Computed values

Fe13Co3 (Amm2) by r²SCAN -> spontaneous magnetization 2.52 T, electron spin polarisation at ε$_{F}$ -48 %
Fe$_{5}$Pt$_{6}$Ge (Immm) by r²SCAN -> plasma frequency 4.69 eV, root-mean-square Fermi velocity 4.52 ×10⁵ m/s, ρ$_{0λ}$ product 13.6 ×10⁻¹⁶ Ω m², min. plasma freq. 4.25 eV, largest principal value of ω$_{p}$ 5.43 eV, ρλ along the most favorable axis 11.5 ×10⁻¹⁶ Ω m²
LaMg$_{5}$Rh$_{6}$ (Cmmm) by r²SCAN -> real part of the relative permittivity at 633 nm -5.5, absorptive part ε$_{2}$ of the complex permittivity for 633 nm light 19
Sc2ZrSnC (P4/mmm) by r²SCAN -> partial DOS of Sc 3d states at E$_{F}$ per eV and Sc atom 0.71, partial DOS of Zr 4d states at E$_{F}$ per eV and Zr atom 0.93, partial DOS of Sn 5s states at E$_{F}$ per eV and Sn atom 0.002, partial DOS of Sn 5p states at E$_{F}$ per eV and Sn atom 0.021, partial DOS of C 2p states at E$_{F}$ per eV and C atom 0.053